Calculated properties

crystal & symmetry & case & functional & result \\
\hline
BeZnSTe & R3m & +0.8% uniaxial strain parallel to [0001] & DD-RSH-CAM & theoretical smallest valence-to-conduction band gap at the same k-point 1.853 eV \\
TiIrSi2 & Pmc21 & - & DFT (r2SCAN) & formation energy -0.55 eV/atom \\